Calculated properties

Task: estimate the rev-vdW-DF2//r2SCAN+rVV10 result for the reaction SiCl2(g) + H* → SiHCl2* (insertion in a surface bond) at a surface Si atom on H-covered Si(001)-2×1, strained by −1.5% in its plane (2.29 nm² supercell) (remark: not checked against measurements).
Answer: activation energy with respect to the adsorbed reactant 0.62 eV, saddle-point energy relative to the separated reactants 0.11 eV, Ea,rev 1.82 eV and effective energy barrier (largest climb from any state to any later state on the path) 0.62 eV